First-principles data

| Formula | Case | Functional | ¹³C isotropic hyperfine parameter a_iso [MHz] | Dipolar part of the ¹³C hyperfine interaction, (A∥ − A_iso)/2 [MHz] | Spin-up minus spin-down electron count in the atom's Voronoi cell [electrons] |
|---|---|---|---|---|---|
| 4H-silicon carbide | pair made of a substitutional nitrogen impurity at the carbon site and a silicon-site vacancy, 4H polytype, charge -2, spin 1/2, on the hexagonal site of C and the quasi-cubic site of Si, about C1 symmetry, nucleus: C with 4 Si at 1.88 to 1.90 Å, 2.92 Å from the atom with the most spin | DD-PBE0 on HSE06 geometries | 17.2 | 4.06 | 0.038 |